Calculated properties

With r²SCAN, we obtain for Cs₂RuO₂F₄ (C2/m) a shortest Ru–O bond length of 1.71 angstrom, a shortest Ru–F bond length of 1.98 angstrom and a shortest Cs–F bond length of 3.10 angstrom. Calculations on Cs₂Li₂PuO₄ (C2/m) with r2SCAN+U yield a mean atomic volume of 17 Å^3/atom. Calculations on EuICl (Pnma) with r2SCAN+rVV10 yield a ΔH_f of -2.4 eV/atom. Calculations on Cu(OH)F (P2₁/c) with r2SCAN+rVV10 shifted to the HSE06 gap yield an optical absorption edge at 1 μm⁻¹ (direct transitions only) of 4.33 eV, a computed blueshift of the absorption onset from the bandgap of 0.07 eV, an optical absorption edge at 10 μm⁻¹ (direct transitions only) of 4.59 eV, an absorption coefficient at 589 nm from direct transitions of 0.00 per μm and an ideal solar cell efficiency for a 0.5 μm thick absorber with direct absorption only of 0.0 %. With r2SCAN+rVV10, we obtain for RbKBeBr₄ (P2₁/m) a hole effective mass along b of 0.54 m0 and an effective mass of holes at 6° to the a-axis of 22 m0. Calculations on Mg₄Pd₃In (P4/mmm) with r²SCAN (remark: metallic, and in good metals electrons carry most of the heat) yield a B/G of 2.75, a longitudinal sound velocity of 4.42 km/s, a transverse elastic wave velocity v_t of 2.19 km/s, an average speed of sound of 2.46 km/s, a Debye characteristic temperature of 284 K and a κ_L,min of 0.74 W/m-K. With r2SCAN+U, we obtain for LiAc2WO6 (P21/c) a ΔH_f of -3.1 eV/atom. With r²SCAN, we obtain for Hf3Ti4 (P63/m) a mean atomic volume of 19 Å^3/atom. With r²SCAN, we obtain for LaNb₂Co₉ (R3̄m) a La local moment of -0.21 μB and a Nb local moment of 0.03 μB. With r2SCAN+U, we obtain for Sc₂RhPuO₈ (Cmmm) a distance to the convex hull of 123 meV per atom and a ρ_calc of 6.41 g/cc. Calculations on Ca₄PdPt₂ (R3̄m) with r²SCAN yield a DOS(E_F) (with SOC) of 0.29 per eV per atom. Calculations on C₈H₁₄N₄O (P1̄) with HSE yield a computed smallest valence-to-conduction band separation at the same k-point of 4.15 eV and a computed band gap with SOC of 4.11 eV. With r2SCAN+rVV10, we obtain for AsOF (Cc) a bulk modulus B_0 of 17 GPa. With r²SCAN, we obtain for TaNbRhIr (I4̄m2) a ħω_p of 6.87 eV, a v_F,rms of 6.48 ×10⁵ m/s, a bulk resistivity × electron mean free path of 7.18 ×10⁻¹⁶ Ω m², a smallest intraband plasma frequency of 5.61 eV, a maximum plasma frequency of 7.42 eV and a product of resistivity and electron mean free path along the most favourable axis of 6.21 ×10⁻¹⁶ Ω m². Calculations on ScVC₂ (P6₃/mmc) with r²SCAN yield a volume-normalised absorption cross-section of a small spherical particle in water over 400–700 nm of 18 μm²/μm³ and a volume-normalised absorption cross-section of a small spherical particle in water over 700–1350 nm of 9.0 μm²/μm³. Calculations on Sr₂Cu₄AsP₃ (P4̄m2) with r²SCAN yield a 11 component of the elastic stiffness tensor in Voigt notation of 133 GPa, a 12 component of the elastic stiffness tensor in Voigt notation of 65.1 GPa, a 13 component of the elastic stiffness tensor in Voigt notation of 70.8 GPa, a 33 component of the elastic stiffness tensor in Voigt notation of 142 GPa, a 44 component of the elastic stiffness tensor in Voigt notation of 63.0 GPa and a 66 component of the elastic stiffness tensor in Voigt notation of 37.9 GPa. With r²SCAN, we obtain for CsAgP2O6 (P21/c) a computed energy gap of 3.4 eV. With r2SCAN+U, we obtain for Sr₃CoNbO₇ (P1) a conduction-band effective mass normal to that direction of 0.31 m0. Calculations on YSc6S8 (Fm-3m) with r²SCAN yield an yttrium 4d occupation number per atom of 2.1, a scandium 3d occupation number per atom of 1.9, a sulfur 3p occupation number per atom of 4.8 and a DOS-weighted average of E − E_F over occupied S 3p states of -5.06 eV. With r²SCAN, we obtain for CaRu2Ge2 (I4/mmm) a mean atomic volume of 18 Å^3/atom. With r²SCAN, we obtain for CaPdIn₆ (P4/mmm) a modulus of the palladium nuclear quadrupole coupling e²Qq/h of 14.6 MHz and a max. NQR freq. (Pd) of 4.37 MHz. With r²SCAN, we obtain for Ba₂Pt₆InGa (R3̄m) a modulus of the indium nuclear quadrupole coupling e²Qq/h of 437 MHz, a max. NQR freq. (In) of 72.8 MHz, a V_zz at the Ga nucleus of 14.9 ×10²¹ V/m², an EFG asymmetry parameter η at the Ga site of 0.00, a modulus of the gallium nuclear quadrupole coupling e²Qq/h of 61.4 MHz and a max. NQR freq. (Ga) of 30.7 MHz. With r²SCAN, we obtain for Pd₅InGe (P4/mmm) (remark: metallic, and in good metals electrons carry most of the heat) an electronic thermal conductivity LσT at 300 K (Wiedemann–Franz) of 99 W/m-K, a B/G of 2.88, a longitudinal sound velocity of 4.70 km/s, a transverse elastic wave velocity v_t of 2.29 km/s, an average speed of sound of 2.57 km/s, a Debye characteristic temperature of 303 K and a κ_L,min of 0.81 W/m-K. With HSE, we obtain for Tl₃Bi₂PuTe₆ (C2/m) a computed energy gap of 1.1 eV.